Formula & Space group & Case & Functional & Remark & Result \\
\hline
Ge2PbSi & #12 & ε_[010] = +2%, uniaxial & PET-OMat-S (machine-learned potential) & - & V/N 27.4 Å³ per atom \\
MgRb2Se4Sn & #82 & - & r2SCAN meta-GGA & - & lowest zone-center optical phonon frequency (negative if imaginary) 35.62 cm⁻¹; mean high-frequency relative permittivity 4.407; orientationally averaged refractive index in the long-wavelength limit 2.099; refractive index difference n_e − n_o -0.078 \\
LaLuO3 & Pmn21 & - & GGA-PBEsol & - & V/N 13.6 Å³ per atom \\
dipotassium diselenide & #194 & with the lattice vectors of KTe & GGA-PBEsol & without LO-TO splitting & highest-frequency Γ mode without LO–TO splitting 250 cm⁻¹ \\